Simulation summary

vdW-DF2 predicts that Zr(NMe2)4 adsorbed on bare Rh(111) (coverage 1.01 per nm², intact) has a shortest bond length between an Zr atom of the adsorbate and an Rh atom of the surface of 2.90 Å.